- InBiTe (Pnma, No. 62): HSEsol computed smallest valence-to-conduction band separation at the same k-point 0.88 eV, mass density 7.38 g/cm³, energy relative to competing phases -7 meV per atom
- MgHg2Se3 (Cc): hybrid DFT (HSE06) computed smallest valence-to-conduction band separation at the same k-point 1.00 eV, computed SOC-corrected band gap 0.89 eV, mass density 6.46 g/cm³, energy relative to competing phases 10 meV per atom
- chalcopyrite GaCuS2: hybrid DFT (HSE06) computed smallest valence-to-conduction band separation at the same k-point 2.15 eV, computed SOC-corrected band gap 2.14 eV, mass density 4.32 g/cm³, energy relative to competing phases -103 meV per atom; vs observed: band gap 2.5 eV (chalcopyrite, 298 K), band gap 2.38 eV (chalcopyrite, 298 K), density 4.4 g/cm³ (gallite, calculated from crystal cell)
- inverse spinel SnMg2O4 (Imma, No. 74): hybrid DFT (HSE06) computed smallest valence-to-conduction band separation at the same k-point 4.48 eV, computed SOC-corrected band gap 4.48 eV
- W2GaNaO8 (C2/c, No. 15): hybrid DFT (HSE06) computed smallest valence-to-conduction band separation at the same k-point 6.20 eV, mass density 5.43 g/cm³, energy relative to competing phases 22 meV per atom
- ZnBa2Ge2OS6 (P-42_1m, No. 113): hybrid DFT (HSE06) computed smallest valence-to-conduction band separation at the same k-point 3.39 eV
- MgSr2Sb2 (Cmc2_1, No. 36): HSEsol computed smallest valence-to-conduction band separation at the same k-point 1.56 eV, computed SOC-corrected band gap 1.12 eV, mass density 4.44 g/cm³, energy relative to competing phases -33 meV per atom
- GeNb2O6 (C2/c, No. 15): hybrid DFT (HSE06) computed smallest valence-to-conduction band separation at the same k-point 2.95 eV, computed SOC-corrected band gap 2.88 eV, mass density 5.18 g/cm³, energy relative to competing phases 38 meV per atom
- ordered Mg0.2Cd0.8S (I-4, No. 82): HSE06+D3 computed smallest valence-to-conduction band separation at the same k-point 2.66 eV, mass density 4.40 g/cm³, energy relative to competing phases 25 meV per atom
- Ga2AgNaO4 (I-4, No. 82): hybrid DFT (HSE06) computed smallest valence-to-conduction band separation at the same k-point 2.87 eV, mass density 5.17 g/cm³, energy relative to competing phases 26 meV per atom
- Cd2GeSiP4 (I-4): hybrid DFT (HSE06) computed smallest valence-to-conduction band separation at the same k-point 2.08 eV, computed SOC-corrected band gap 2.07 eV
- Ga2Ru (Fddd, No. 70): hybrid DFT (HSE06) computed smallest valence-to-conduction band separation at the same k-point 1.52 eV
- Cd2SiS4 (I-4, No. 82): hybrid DFT (HSE06) computed smallest valence-to-conduction band separation at the same k-point 3.42 eV
- InCdAgSe3 (Cm, No. 8): hybrid DFT (HSE06) computed smallest valence-to-conduction band separation at the same k-point 0.74 eV, computed SOC-corrected band gap 0.71 eV
- Al2CuAgS4 (I-4, No. 82): hybrid DFT (HSE06) computed smallest valence-to-conduction band separation at the same k-point 3.07 eV
- α-SrSiO3 (C2/c): hybrid DFT (HSE06) computed smallest valence-to-conduction band separation at the same k-point 6.53 eV, computed SOC-corrected band gap 6.47 eV
- ordered Mg0.25Cd0.75Te (Amm2, No. 38): r²SCANh computed smallest valence-to-conduction band separation at the same k-point 2.01 eV, computed SOC-corrected band gap 1.74 eV, mass density 5.19 g/cm³, energy relative to competing phases 2 meV per atom
- 6H-Ta2Ba4O9 (P6_3/m, No. 176): r²SCANh computed smallest valence-to-conduction band separation at the same k-point 5.43 eV, computed SOC-corrected band gap 5.42 eV, mass density 6.62 g/cm³, energy relative to competing phases -16 meV per atom
- Ta2AlO6 (P4_2/mnm, No. 136): r²SCANh computed smallest valence-to-conduction band separation at the same k-point 1.49 eV, computed SOC-corrected band gap 1.40 eV, mass density 8.42 g/cm³, energy relative to competing phases 33 meV per atom
- FeAgCl5 (C2/c, No. 15): hybrid DFT (HSE06) computed smallest valence-to-conduction band separation at the same k-point 1.02 eV, computed SOC-corrected band gap 1.00 eV
- AlInZnSe4 (I-4, No. 82): hybrid DFT (HSE06) computed smallest valence-to-conduction band separation at the same k-point 2.47 eV, computed SOC-corrected band gap 2.32 eV
- InBiSe (Pnma, No. 62): hybrid DFT (HSE06) computed smallest valence-to-conduction band separation at the same k-point 1.14 eV
- TiSe2O6 (P2_1/c, No. 14): hybrid DFT (HSE06) computed smallest valence-to-conduction band separation at the same k-point 4.04 eV, computed SOC-corrected band gap 4.03 eV
- Li2HfO3 (Cmmm): hybrid DFT (HSE06) computed smallest valence-to-conduction band separation at the same k-point 6.23 eV, computed SOC-corrected band gap 5.71 eV
- Al4CO4 (Cmc21): hybrid DFT (HSE06) computed smallest valence-to-conduction band separation at the same k-point 5.34 eV
- Ta3InO9 (P2_1/m, No. 11): hybrid DFT (HSE06) computed smallest valence-to-conduction band separation at the same k-point 4.58 eV
- CdCu2GeTe2S2 (C2, No. 5): hybrid DFT (HSE06) computed smallest valence-to-conduction band separation at the same k-point 1.10 eV
- Sn3Zn3Cu6Se4S8 (Cm, No. 8): hybrid DFT (HSE06) computed smallest valence-to-conduction band separation at the same k-point 0.93 eV
- In5KS8 (C2/m, No. 12): hybrid DFT (HSE06) computed smallest valence-to-conduction band separation at the same k-point 2.51 eV
- Hg2ZnTe3 (Cc): hybrid DFT (HSE06) computed smallest valence-to-conduction band separation at the same k-point 0.66 eV
- Zn2TeO5 (C2/c, No. 15): hybrid DFT (HSE06) computed smallest valence-to-conduction band separation at the same k-point 3.36 eV, mass density 6.26 g/cm³, energy relative to competing phases 22 meV per atom
- Mn2Ba3O8 (R-3m, No. 166): hybrid DFT (HSE06) computed smallest valence-to-conduction band separation at the same k-point 3.55 eV, computed SOC-corrected band gap 3.50 eV